crystal; case; functional; remark; result
WC(10-10) [P-6m2]/ZnGeAs2(100) [I-42d]; -; r2SCAN+rVV10 with HSE06 band edges; this method failed a lab check: a barrier's change between two metals on one substrate; "E_c − E_F at the interface 0.58 eV; E_F − E_v at the interface 0.44 eV"
O-terminated diamond(001) covered by HfRh3; -; r2SCAN with HSE06 band edges; this method failed its lab check; "E_c − E_F at the interface 3.28 eV; E_F − E_v at the interface 2.02 eV"
Fe on InAlAs2(001); -; r2SCAN with HSE06 band edges; "this method failed a lab check: a barrier's change between two contacts on one III–V crystal; this method failed a lab check: a barrier's change between two nitrides or other such compounds on Si or Ge"; "E_c − E_F at the interface 0.70 eV; E_F − E_v at the interface 0.66 eV"
InAlAs2 with an a-La2Si2O7 overlayer; -; r2SCAN with hybrid band edges; "a learned potential made the glass; this method failed its lab check"; "conduction band discontinuity (insulator relative to the semiconductor) 2.53 eV; valence band discontinuity (hole barrier) 2.861 eV"
Pm-3m Ti3AlC(110) on Imma MgB7(010); -; r2SCAN+rVV10 with HSE06 band edges; this method failed a lab check: a barrier's change between two metals on one substrate; "E_c − E_F at the interface 0.78 eV; E_F − E_v at the interface 1.37 eV"
c-BN(001) covered by ZrSi2; -; r2SCAN with HSE06 band edges; this method failed its lab check; "E_c − E_F at the interface 3.04 eV; E_F − E_v at the interface 2.74 eV"
CrB4(101) [Pnnm]/SrZnF4(001) [I41/a]; -; r2SCAN+rVV10 with HSE06 band edges; this method failed a lab check: a barrier's change between two metals on one substrate; "E_c − E_F at the interface 2.23 eV; E_F − E_v at the interface 5.42 eV"
ZnTe(110) covered by AuCu; -; r2SCAN with HSE06 band edges; this method failed its lab check; "E_c − E_F at the interface 1.18 eV; E_F − E_v at the interface 0.78 eV"
SiGe(110) covered by Hf2Cu; -; r2SCAN with HSE06 band edges; this method failed its lab check; "E_c − E_F at the interface 0.59 eV; E_F − E_v at the interface 0.45 eV"
InGaAs2(110) covered by LaSi2; -; r2SCAN with HSE06 band edges; "this method failed a lab check: a barrier's change between two contacts on one III–V crystal; this method failed a lab check: a barrier's change between two nitrides or other such compounds on Si or Ge"; "E_c − E_F at the interface -0.16 eV; E_F − E_v at the interface 0.68 eV"
HfGe2(021) [Cmcm]/BaTi2O5(001) [C2]; -; r2SCAN+rVV10 with HSE06 band edges; this method failed a lab check: a barrier's change between two metals on one substrate; "E_c − E_F at the interface 0.46 eV; E_F − E_v at the interface 3.11 eV"
TiAlN2(001) [P4/mmm] [rock salt (100)]/InSb(100) [F-43m]; -; r2SCAN+rVV10 with HSE06 band edges; this method failed a lab check: a barrier's change between two metals on one substrate; "E_c − E_F at the interface -0.15 eV; E_F − E_v at the interface 0.24 eV"
TiN(111)//GaN(10-10) interface, Mg on Ga site; 3.03×10¹⁴ cm⁻²; hybrid DFT (HSE06); "a lone dopant may differ; an idealized interface; the same calculation in r2SCAN failed its lab check on Si and Ge"; "electron SBH 1.83 eV; Φ_Bp 1.37 eV"
CoB(110) [Pnma]/SrHBr(001) [P4/nmm]; -; r2SCAN+rVV10 with HSE06 band edges; this method failed a lab check: a barrier's change between two metals on one substrate; "E_c − E_F at the interface 2.33 eV; E_F − E_v at the interface 2.44 eV"
GaSe monolayer on a CoSi2(110) electrode; -; r2SCAN+rVV10 with HSE06 band edges; this method failed a lab check: a barrier's change between two contacts, against spectra; "E_c − E_F at the interface 0.992 eV; E_F − E_v at the interface 1.996 eV"
I41/amd Sn(110) on P63/mmc MnTe(10-12); -; r2SCAN+rVV10 with HSE06 band edges; this method failed a lab check: a barrier's change between two metals on one substrate; "E_c − E_F at the interface 0.74 eV; E_F − E_v at the interface 0.32 eV"
Pm-3m HoTl(100) on Im-3 IrAs3(100); -; r2SCAN+rVV10 with HSE06 band edges; "this method failed a lab check: a barrier's change between two metals on one substrate; 4f levels left out"; "E_c − E_F at the interface 1.06 eV; E_F − E_v at the interface -0.34 eV"
monolayer SnSe on Hf(10-10); -; r2SCAN+rVV10 with HSE06 band edges; "the sheet didn't stay whole; this method failed a lab check: a barrier's change between two contacts, against spectra"; "E_c − E_F at the interface 0.825 eV; E_F − E_v at the interface 0.72 eV"
Pm-3m Ba3SnO(111) on P63/mmc MoTe2(0001); -; r2SCAN+rVV10 with HSE06 band edges; this method failed a lab check: a barrier's change between two metals on one substrate; "E_c − E_F at the interface 0.25 eV; E_F − E_v at the interface 0.96 eV"
InP(001) covered by VPt; -; r2SCAN with HSE06 band edges; this method failed its lab check; "E_c − E_F at the interface 0.44 eV; E_F − E_v at the interface 0.89 eV"
AlAs(001) covered by VB; -; r2SCAN with HSE06 band edges; this method failed its lab check; "E_c − E_F at the interface 0.86 eV; E_F − E_v at the interface 1.13 eV"
PdSi on 3C-SiC(001); -; r2SCAN with HSE06 band edges; this method failed its lab check; "E_c − E_F at the interface 0.55 eV; E_F − E_v at the interface 1.67 eV"
Si(001) covered by C49-TiSi2, with Al segregated at the interface; -; r2SCAN with HSE06 band edges; this method failed its lab check; "E_c − E_F at the interface 0.70 eV; E_F − E_v at the interface 0.42 eV"
I4/mmm TiAl3(001) on Cmce BaSiN2(010); -; r2SCAN+rVV10 with HSE06 band edges; this method failed a lab check: a barrier's change between two metals on one substrate; "E_c − E_F at the interface 3.68 eV; E_F − E_v at the interface 0.45 eV"
β-Ga2O3(100) covered by YH2; -; r2SCAN with HSE06 band edges; this method failed its lab check; "E_c − E_F at the interface -0.04 eV; E_F − E_v at the interface 4.23 eV"
TiAl(101) in contact with YAlO3(100); -; r2SCAN+rVV10 with HSE06 band edges; -; E_c − E_F at the interface 2.67 eV
Pm-3m ScAl3(111) on P-3m1 La2O3(0001); -; r2SCAN+rVV10 with HSE06 band edges; this method failed a lab check: a barrier's change between two metals on one substrate; "E_c − E_F at the interface 1.06 eV; E_F − E_v at the interface 4.22 eV"
O-terminated diamond(111) covered by YB2; -; r2SCAN with HSE06 band edges; this method failed its lab check; "E_c − E_F at the interface 3.84 eV; E_F − E_v at the interface 1.45 eV"
MnAs(10-10) [P63/mmc]/Mg2Si(111) [Fm-3m]; -; r2SCAN+rVV10 with HSE06 band edges; this method failed a lab check: a barrier's change between two metals on one substrate; "E_c − E_F at the interface 0.08 eV; E_F − E_v at the interface 0.46 eV"
Ni3Si(110) [Pm-3m]/CuAlO2(01-12) [R-3m]; -; r2SCAN+rVV10 with HSE06 band edges; this method failed a lab check: a barrier's change between two metals on one substrate; "E_c − E_F at the interface 1.45 eV; E_F − E_v at the interface 2.05 eV"
HfW2(111) [Fd-3m]/Ag2SeO4(001) [Fddd]; -; r2SCAN+rVV10 with HSE06 band edges; this method failed a lab check: a barrier's change between two metals on one substrate; "E_c − E_F at the interface 0.34 eV; E_F − E_v at the interface 1.70 eV"
Nb(110) in contact with ScN(001); -; r2SCAN+rVV10 with HSE06 band edges; -; E_c − E_F at the interface -0.48 eV